MACE-MPA-0 (machine-learned potential) gives tetragonal Mg3Sc2Os (P4/mmm) a bulk elastic modulus of 50 GPa. PET-OMAD-S (machine-learned potential) gives monoclinic ZnSnSbP (Cc) a bulk elastic modulus of 56 GPa. DFT-PBEsol gives Ti3InGa2 (P4/mmm) a bulk elastic modulus of 121 GPa. MACE-MPA-0 (machine-learned potential) gives tetragonal Mg2AgInS4 (I-42m) a bulk elastic modulus of 53 GPa. PET-OMAD-S (machine-learned potential) predicts that Ga2PAs (P21/m) has a bulk elastic modulus of 65 GPa. PET-OMat-S (machine-learned potential) gives tetragonal SrNbNiAs2 (I-4m2) a bulk elastic modulus of 67 GPa. DFT-PBEsol predicts that cubic Ca4Ni (Pm-3m) has a bulk elastic modulus of 26 GPa. DFT-PBEsol gives orthorhombic BaCd2O3 (Immm) a bulk elastic modulus of 107 GPa. GFN1-xTB (tight binding) gives rhombohedral InGa5BAs7 (R3m) a bulk elastic modulus of 65 GPa. DFT (LDA) predicts that CaTa2O6 (P4/mmm) has a bulk elastic modulus of 223 GPa. DFT-PBEsol predicts that tetragonal Ti2AlAg (P4/mmm) has a bulk elastic modulus of 125 GPa. DFT-PBEsol predicts that orthorhombic KInSe (Cmcm) has a bulk elastic modulus of 29 GPa. DFT-PBEsol predicts that Co2FeZn (P4/mmm) has a bulk elastic modulus of 197 GPa. DFT-PBEsol predicts that Zr2AuAg (Cmmm) has a bulk elastic modulus of 131 GPa. PET-MAD-S 1.6+D3(BJ) (machine-learned potential) predicts that CsPbSe3 (P-1) has a bulk elastic modulus of 15 GPa. PET-OMAD-S (machine-learned potential) gives monoclinic In3Ga2P4Sb (Cm) a bulk elastic modulus of 63 GPa.